Simulation summary

With r²SCAN, we obtain for an O atom (bonded to 2 Ga and 1 Zn; 2.99 Å from the defect) at an O vacancy (charge +2; the missing O was bonded to 2 In and 2 Zn; nearest metals In at 2.0 Å, Zn at 2.2 Å, Zn at 2.3 Å, Ga at 3.4 Å and Ga at 3.8 Å) in low-density amorphous InGaZnO4 (5.24 g/cm³) (remark: not checked against measurements; a learned potential made the glass; includes a lasting rearrangement of the glass; without the cell's charged background, about 0.2 eV higher per unit of positive charge; with the core hole its sign may differ) an initial-state O 1s binding energy relative to the average for oxygen in the defect-free film of -0.30 eV and an initial-state O 1s core-level binding energy shift relative to the same atom in the defect-free structure of 0.32 eV.